Simulation summary

When tetragonal MoFe3Si2 (P4/mmm, tetragonal) is calculated with PBEsol, the mean atomic volume is 11.1 Å³/atom.